Calculated properties

Within HSE06, a substitutional tin dopant (Sn_C) in diamond (carbon) (charge-neutral) (remark: from a small supercell, whose images affect the defect strongly) is found to have a Sn–C distance to the 4 nearest C neighbors of 1.86 Å and a force constant k of the Sn–C stretch (4 nearest C atoms) of 34.8 eV/Å².